{"compound": "PtY8P3Se4", "space_group": "No. 166", "method": "DFT (r2SCAN)", "principal component of the electric field gradient at the phosphorus site [×10²¹ V/m²]": 0.42, "P-site field-gradient asymmetry parameter": 0.46}
{"compound": "beryllium telluride", "space_group": "No. 216", "method": "DFT (r2SCAN)", "bulk modulus K [GPa]": 59, "experiment": "bulk modulus = 66.8 GPa"}
{"compound": "Cu5Zn2Ge (copper zinc germanide)", "space_group": "No. 139", "method": "DFT (r2SCAN)", "absorption cross section per unit volume of a small sphere in water from 400 to 700 nm [μm²/μm³]": 22, "absorption cross section per unit volume of a small sphere in water from 700 to 1350 nm [μm²/μm³]": 2.5}
{"compound": "C18H22N4O8", "space_group": "No. 2", "method": "r2SCAN+rVV10", "mean Bader charge on carbon atoms [e]": 0.32, "mean Bader charge on hydrogen atoms [e]": 0.32, "mean Bader charge on oxygen atoms [e]": -1.10, "mean Bader charge on nitrogen atoms [e]": -1.02}